Simulation summary

transition-state theory on optB88-vdW//r2SCAN+rVV10 run on clean W(110) surface, reaction C6H9* + H2 → BuCCH + H* at a full inhibitor layer of 1-hexyne (bound by BuCCH → C6H9* + ½ H2; 5.4 per nm²), lateral cell area 1.48 nm², under 10 Pa of gas (remark: r2SCAN+rVV10 missed its lab check on layers' densities and losses; a barrierless path may exist; a higher saddle may lie on the way; a lower path may exist; the loss may only thin the layer; the saddle may be that of another motion) finished: log10 of the net rate per site in s⁻¹ at 150 °C, ignoring competing reactions = -25.1, log10 of the net rate per site in s⁻¹ at 250 °C, ignoring competing reactions = -16.7, log10 of the net rate per site in s⁻¹ at 350 °C, ignoring competing reactions = -12.3, log10 of the net rate per site in s⁻¹ at 450 °C, ignoring competing reactions = -9.4
transition-state theory on optB88-vdW//r2SCAN+rVV10 run on non-crystalline Al₂O₃ with 7.2 surface OH groups per square nanometer, reaction C8H17S* + H2 → OctSH + H* at a full inhibitor layer of 1-octanethiol (bound by OctSH + OH* → C8H17S* + H2O; 4.5 per nm²), lateral cell area 1.11 nm², under 10 Pa of gas (remark: r2SCAN+rVV10 missed its lab check on layers' densities and losses; one patch of a glass that a learned potential made; the loss may only thin the layer; the slab has a lower form) finished: log10 of the net rate per site in s⁻¹ at 150 °C, ignoring competing reactions = -15.1, log10 of the net rate per site in s⁻¹ at 250 °C, ignoring competing reactions = -11.6, log10 of the net rate per site in s⁻¹ at 350 °C, ignoring competing reactions = -9.3, log10 of the net rate per site in s⁻¹ at 450 °C, ignoring competing reactions = -7.6
transition-state theory on rev-vdW-DF2//r2SCAN+rVV10 run on bare Cu(111), reaction Ru(tmm)(CO)3 → Ru(CO)3* + tmm* (Ru(tmm)(CO)3 = tricarbonyl(trimethylenemethane)ruthenium) at a full inhibitor layer of butanoic acid (bound by nPrCOOH → C4H7O2* + ½ H2; 6.1 per nm²), less one molecule per cell,, 1.48 nm² cell, gas at 10 Pa (remark: not checked against measurements; an unconfirmed saddle; the inhibitors move aside, over an unknown barrier; the product can fall back, so it assumes a further step that takes 1 s; with estimated vibrations) finished: log10 of the net rate per site in s⁻¹ at 150 °C, ignoring competing reactions = -29.7, log10 of the net rate per site in s⁻¹ at 250 °C, ignoring competing reactions = -26.6, log10 of the net rate per site in s⁻¹ at 350 °C, ignoring competing reactions = -24.4
transition-state theory on r2SCAN+rVV10 run on rutile SnO₂(110) bearing 4.7 on-top (terminal) OH and 4.7 bridging OH per square nanometre, reaction O-[C3H9Si]* + MoCl5 → O-MoCl4* + [C3H9Si]Cl at a full inhibitor layer of (dimethylamino)trimethylsilane (bound by SiMe3(NMe2) + H* → SiC3H9* + C2H7N; 2.3 per nm²), less one molecule per cell,, lateral cell area 1.29 nm², under 10 Pa of gas (remark: not checked against measurements; a higher saddle may lie on the way; an unconfirmed saddle; sensitive to the slab's thickness; with estimated vibrations) finished: log10 of the net rate per site in s⁻¹ at 250 °C, ignoring competing reactions = -23.9, log10 of the net rate per site in s⁻¹ at 400 °C, ignoring competing reactions = -18.4, log10 of the net rate per site in s⁻¹ at 550 °C, ignoring competing reactions = -15.1
transition-state theory on rev-vdW-DF2//r2SCAN+rVV10 run on clean Mo(110) surface, reaction Mo(CO)6 → Mo(CO)5* + CO* at a full inhibitor layer of (dimethylamino)trimethylsilane (bound by SiMe3(NMe2) → SiC5H14N* + ½ H2; 2.0 per nm²), lateral cell area 1.54 nm², under 10 Pa of gas (remark: not checked against measurements; from a constrained structure, not a true saddle; its electronic state is in doubt; the inhibitors move aside, over an unknown barrier; the rate leaves out the wait in a deeper state, so may be far too fast; the top may be a constrained point on the way into the layer; with estimated vibrations) finished: log10 of the net rate per site in s⁻¹ at 150 °C, ignoring competing reactions = -9.1, log10 of the net rate per site in s⁻¹ at 250 °C, ignoring competing reactions = -8.0, log10 of the net rate per site in s⁻¹ at 350 °C, ignoring competing reactions = -7.2
transition-state theory on r2SCAN+rVV10 run on non-crystalline HfO₂ with 6.7 surface OH groups per square nanometer, reaction O-H* + ZnEt2 → O-ZnEt* + C2H6 (ZnEt2 = diethylzinc) at a full inhibitor layer of aniline (bound by aniline + OH* → C6H6N* + H2O; 4.2 per nm²), less one molecule per cell,, lateral cell area 1.19 nm², under 10 Pa of gas (remark: not checked against measurements; one patch of a glass that a learned potential made; with estimated vibrations) finished: log10 of the net rate per site in s⁻¹ at 150 °C, ignoring competing reactions = 1.9, log10 of the net rate per site in s⁻¹ at 250 °C, ignoring competing reactions = 1.3, log10 of the net rate per site in s⁻¹ at 350 °C, ignoring competing reactions = 0.9
transition-state theory on r2SCAN+rVV10 run on disordered RuO2 layer on Ru(0001), with 3.8 OH per nm² (a model of ruthenium's native oxide), reaction [C4H9S]* + Ru(EtCp)2 → EtCp* + [C4H9S]Ru(EtCp) (Ru(EtCp)2 = bis(ethylcyclopentadienyl)ruthenium) at a full inhibitor layer of butanethiol (bound by BuSH + OH* → C4H9S* + H2O; 3.8 per nm²), 1.57 nm² cell, gas at 10 Pa (remark: not checked against measurements; no saddle was found; one patch of a glass that a learned potential made; the products lie above the transition state; with estimated vibrations) finished: log10 of the net rate per site in s⁻¹ at 150 °C, ignoring competing reactions = -35.8, log10 of the net rate per site in s⁻¹ at 250 °C, ignoring competing reactions = -28.1, log10 of the net rate per site in s⁻¹ at 350 °C, ignoring competing reactions = -22.9
transition-state theory on optB88-vdW//r2SCAN+rVV10 run on buckled-dimer p(2×2) phase of the clean Si₀.₅Ge₀.₅ (100) face, reaction Si3H8 → SiH2(SiH3)* + SiH3*, lateral cell area 1.22 nm², under 10 Pa of gas (remark: r2SCAN+rVV10 missed its lab check on sticking probabilities; a higher saddle may lie on the way; a lower path may exist; an unconfirmed saddle; one random arrangement of the alloy; with estimated vibrations) finished: log10 of the net rate per site in s⁻¹ at 150 °C, ignoring competing reactions = 3.4, log10 of the net rate per site in s⁻¹ at 250 °C, ignoring competing reactions = 2.5, log10 of the net rate per site in s⁻¹ at 350 °C, ignoring competing reactions = 1.9, log10 of the net rate per site in s⁻¹ at 450 °C, ignoring competing reactions = 1.0
transition-state theory on rev-vdW-DF2//r2SCAN+rVV10 run on uncovered cubic TaN(100) in a distorted form, reaction [C5H4N]* + HfCl4 → Cl* + [C5H4N]HfCl3* at a full inhibitor layer of pyridine (bound by pyridine → C5H4N* + ½ H2; 5.2 per nm²), lateral cell area 1.54 nm², under 10 Pa of gas (remark: not checked against measurements; from a constrained structure, not a true saddle; its electronic state is in doubt; the final products' energy is unknown; the ideal slab's distortion is peculiar to this cell; the reference layer relaxed to a lower form; with estimated vibrations) finished: log10 of the net rate per site in s⁻¹ at 150 °C, ignoring competing reactions = -48.9, log10 of the net rate per site in s⁻¹ at 250 °C, ignoring competing reactions = -39.8, log10 of the net rate per site in s⁻¹ at 350 °C, ignoring competing reactions = -33.5
transition-state theory on optB88-vdW//r2SCAN+rVV10 run on non-crystalline SiO₂ with 4.1 surface OH groups per square nanometer, reaction [C8H17O3P]H* + MoCl5 → [C8H17O3P]MoCl4* + HCl at a full inhibitor layer of octylphosphonic acid (bound by OctPO3H2 + OH* → PC8H18O3* + H2O; 4.1 per nm²), less one molecule per cell,, lateral cell area 1.45 nm², under 10 Pa of gas (remark: not checked against measurements; a chelated product may be lower; from a constrained structure, not a true saddle; one patch of a glass that a learned potential made; the products lie above the transition state; the reference layer relaxed to a lower form; the slab has a lower form; with estimated vibrations) finished: log10 of the net rate per site in s⁻¹ at 250 °C, ignoring competing reactions = -5.4, log10 of the net rate per site in s⁻¹ at 400 °C, ignoring competing reactions = -4.3, log10 of the net rate per site in s⁻¹ at 550 °C, ignoring competing reactions = -3.7
transition-state theory on r2SCAN+rVV10 run on Cu2O(100) with 5.6 bridging OH per nm² (a model of copper's native oxide), carrying the product of Mo(C6H6)2 → C12H11Mo* + H* (by C-H scission), reaction Mo(C6H6)(C6H5)* + H2 → Mo(C6H5)(H2)* + C6H6 (with the co-reactant's H-H bond parted), lateral cell area 1.43 nm², under 10 Pa of gas (remark: not checked against measurements; a higher saddle may lie on the way; a lower path may exist; an approximate top, which may be no true saddle; an unconfirmed saddle; the precursor's own reaction is doubtful; with estimated vibrations) finished: log10 of the net rate per site in s⁻¹ at 150 °C, ignoring competing reactions = -12.9, log10 of the net rate per site in s⁻¹ at 250 °C, ignoring competing reactions = -9.7, log10 of the net rate per site in s⁻¹ at 350 °C, ignoring competing reactions = -7.5, log10 of the net rate per site in s⁻¹ at 450 °C, ignoring competing reactions = -5.9
transition-state theory on rev-vdW-DF2//r2SCAN+rVV10 run on (0001) surface of β-Si₃N₄ bearing 6.0 chlorine atoms and 6.0 NH groups per square nanometer, reaction Cl* + MoF6 → F* + MoF5Cl, lateral cell area 1.50 nm², under 10 Pa of gas (remark: this method missed its lab check on sticking probabilities; with estimated vibrations) finished: log10 of the net rate per site in s⁻¹ at 150 °C, ignoring competing reactions = -19.9, log10 of the net rate per site in s⁻¹ at 250 °C, ignoring competing reactions = -16.2, log10 of the net rate per site in s⁻¹ at 350 °C, ignoring competing reactions = -13.6, log10 of the net rate per site in s⁻¹ at 450 °C, ignoring competing reactions = -11.7